crystal & symmetry & case & theory & remark & result \\
\hline
orthorhombic TiSi$_{2}$ & Cmcm & neutral Si vacancy & optB86b-vdW on r2SCAN geometries & not checked against measurements & formation energy relative to bulk Si 0.88 eV \\
cristobalite-like GeSe$_{2}$ & I-42d & Pd on the Ge site & DD-RSH-CAM & less sure for a partly filled d or f shell; a charge may not be stable & (+2/+3) triple donor level above the valence band 0.12 eV; (+2/+3) triple donor level below the conduction band 2.74 eV; (-3/-2) triple acceptor level above the valence band 2.77 eV; (-3/-2) triple acceptor level below the conduction band 0.08 eV \\
gaseous Se(SiMe3)2 & - & name: bis(trimethylsilyl)selenium & binary-encounter-Bethe (BEB) theory on G0W0 levels//ωB97X-D3(BJ) & not checked against measurements & ⟨σ$_{ion}$ v⟩ for Maxwellian electrons at kT_e = 2 eV 1.1e-15 m³/s; ⟨σ$_{ion}$ v⟩ for Maxwellian electrons at kT_e = 3 eV 8e-15 m³/s; ⟨σ$_{ion}$ v⟩ for Maxwellian electrons at kT_e = 5 eV 4.9e-14 m³/s; ⟨σ$_{ion}$ v⟩ for Maxwellian electrons at kT_e = 10 eV 2.4e-13 m³/s \\
transition state of the gas-phase oxidative addition Rh(hfac)(CO)2 + NH3 → RhH(hfac)(NH2)(CO)2 & - & singlet path; hfac: hexafluoroacetylacetonate & ωB97X-D3(BJ) & - & imaginary-mode wavenumber (magnitude) 1074 cm-1; Hirshfeld partial charge summed over the first reactant's atoms 0.09 e \\
gaseous ZnH(NMe2) & - & name: (dimethylamido)hydridozinc & G0W0@ωB97X-D3(BJ)//ωB97X-D3(BJ) & - & binding energy of occupied level 1 counted down from the HOMO, degenerate levels counted once 8.0 eV \\
acac dissociation from adsorbed Rh(acac)(CO)$_{2}$ into Rh(CO)$_{2}$* + acac* on Zn-precovered Rh(111) (15.9 Zn/nm²) & - & 1.57 nm² cell, acac: acetylacetonate & r2SCAN+rVV10//rev-vdW-DF2 & the same calculation in rev-vdW-DF2 missed its lab check on clean surfaces' barriers; the saddle is mainly another motion than the bond's breaking; the slab's lower magnetic state isn't used & barrier height from the adsorbed reactant to the transition state 0.03 eV; apparent activation barrier, referenced to the gas-phase reactant -1.11 eV \\
beta-Ga2O3 & C2/m & Be on Ga's site next to F on O's site, charge +1, spin 1/2, on the Ga site with 4 O at a mean 1.84 Å and the O site with 3 Ga at a mean 1.91 Å, about C1 symmetry, nucleus: Ga with 6 O at 1.91 to 2.13 Å, 2.13 Å from the atom with the most spin & PBEsol on HSE06 geometries & the isotropic part lacks core polarization & ⁶⁹Ga isotropic hyperfine coupling -34.0 MHz; axial hyperfine coupling constant b of ⁶⁹Ga (with A∥ = a + 2b) -0.49 MHz \\
clean Ge(100)-p(2×2) surface with asymmetric dimers & - & C atom (in C8H13Pt; bonded to 3 H and Pt; one of 2 alike) of reacted Pt(MeCp)Me3 (split into C8H13Pt (on Ge) and CH3 (on Ge)), coverage 0.78 per nm² & HSE06 ΔSCF on r2SCAN+rVV10 geometries & not checked against measurements; other products may be lower & core-level C 1s binding-energy shift (relative to C bonded to 3 H and Pt in gaseous Pt(MeCp)Me3) -0.63 eV \\